First-principles data

AgZn$_{5}$ in Cmmm, #65 (+1.2% biaxial strain in the (001) plane) was studied in DFT (r2SCAN), where its longest distance from Zn to its first shell of neighbours equals 2.839 Å and its strain normal to the (001) plane equals -1.204 %.